Computed values

A B interstitial (B(i)) in monoclinic hafnia (P21/c) (net spin 0 μB at charge -1 and 1 μB at charge -2) was studied in r²SCAN (remark: one charge is never the lowest (negative U); from an extrapolated curve; such values missed their lab check), where its Franck–Condon shift dFC in charge state -2, from the geometry of charge state -1 equals 1.40 eV and its Huang–Rhys factor in charge state -2, starting from the geometry of charge state -1 equals 39. Within r²SCAN, a substitutional B impurity at the Si site next to a H interstitial (B(Si)–H(i)) in beta-silicon nitride (net spin 0 μB at charge 0 and 1 μB at charge -1, in a metastable form at charge 0) (remark: a lower electronic state was found; one charge is never the lowest (negative U); from an extrapolated curve; such values missed their lab check) is found to have a Franck–Condon shift dFC in charge state -1, from the geometry of charge state 0 of 2.28 eV. Within HISS, a substitutional Os impurity at the Si site (Os(Si)) in α-quartz silicon dioxide (P3221) (net spin 2 μB at charge 0 and 3 μB at charge -1, in a metastable form at charge 0) (remark: a lower electronic state was found; such values missed their lab check) is found to have a Franck–Condon shift dFC in charge state 0, from the geometry of charge state -1 of 1.48 eV, a Huang–Rhys factor in charge state 0, starting from the geometry of charge state -1 of 40, an accepting-mode phonon energy ħΩ for charge state 0, along the 0/-1 configuration coordinate of 31 meV, a Franck–Condon shift dFC in charge state -1, from the geometry of charge state 0 of 1.49 eV, a Huang–Rhys factor in charge state -1, starting from the geometry of charge state 0 of 38 and an accepting-mode phonon energy ħΩ for charge state -1, along the 0/-1 configuration coordinate of 33 meV. Within DD-r2SCAN, a substitutional Cu impurity at the Si site (Cu(Si)) in 4H-silicon carbide (on the hexagonal site of Si, net spin 2 μB at charge -1 and 1 μB at charge -2) (remark: such values missed their lab check) is found to have a Franck–Condon shift dFC in charge state -1, from the geometry of charge state -2 of 0.28 eV, a Huang–Rhys factor in charge state -1, starting from the geometry of charge state -2 of 4.3, an accepting-mode phonon energy ħΩ for charge state -1, along the -1/-2 configuration coordinate of 53 meV, a Franck–Condon shift dFC in charge state -2, from the geometry of charge state -1 of 0.28 eV, a Huang–Rhys factor in charge state -2, starting from the geometry of charge state -1 of 4.3 and an accepting-mode phonon energy ħΩ for charge state -2, along the -1/-2 configuration coordinate of 54 meV. Ge on N's site in wurtzite GaN (P63mc) (net spin 0 μB at charge +5 and 1 μB at charge +4, in a metastable form at charge +4) was studied in HSE06 (remark: it has rearranged away from the named sites; the same atoms are lower as another defect; one charge is never the lowest (negative U); an unsure charge correction; such values missed their lab check), where its Franck–Condon shift dFC in charge state +5, from the geometry of charge state +4 equals 1.21 eV, its Huang–Rhys factor in charge state +5, starting from the geometry of charge state +4 equals 41, its accepting-mode phonon energy ħΩ for charge state +5, along the +5/+4 configuration coordinate equals 27 meV and its accepting-mode phonon energy ħΩ for charge state +4, along the +5/+4 configuration coordinate equals 29 meV.